Simulation summary

Task: estimate the r2SCAN molecular dynamics result for the O knock-on in InGaZnO4 (layered, ordered Ga/Zn sites, lattice constants b < a < c, 1 Ga + 3 In neighbours, 182 atoms, T = 0 K, PKA direction [-0.93 1 -0.13], 51° from the nearest bond direction, impact parameter 0.7 Å on the O atom 3.3 Å along the path, single run with E_PKA = 20.6 eV) (remark: may be off, as a trajectory didn't conserve energy well).
Answer: distance between the recoiling atom and its original site 2.85 fs into the recoil 0.45 Å, distance between the recoiling atom and its original site 4.28 fs into the recoil 0.67 Å, distance between the recoiling atom and its original site 5.73 fs into the recoil 0.88 Å, distance between the recoiling atom and its original site 8.73 fs into the recoil 1.31 Å, distance between the recoiling atom and its original site 12.78 fs into the recoil 1.83 Å and distance between the recoiling atom and its original site 19.1 fs into the recoil 2.54 Å

Task: estimate the r2SCAN molecular dynamics result for a recoiling Sb atom in GaSb (F-43m) (bonded to 4 Ga, 144-atom cell at 0 K, kicked along [0.32 -0.48 1], 26° from pointing at a bonded neighbour, on a line that passes 1.2 Å from the Ga atom 2.4 Å ahead, one trajectory after a recoil of 11.9 eV).
Answer: distance between the recoiling atom and its original site 7.81 fs into the recoil 0.34 Å, distance between the recoiling atom and its original site 10.47 fs into the recoil 0.45 Å, distance between the recoiling atom and its original site 16.02 fs into the recoil 0.67 Å, distance between the recoiling atom and its original site 25.61 fs into the recoil 0.99 Å, distance between the recoiling atom and its original site 33.56 fs into the recoil 1.19 Å and distance between the recoiling atom and its original site 52.68 fs into the recoil 1.55 Å